[HSE] ZnNi2V2O8 (Cmce): mean nearest-neighbour (NN) distance of nickel for a coordination number of 6 = 2.069 Å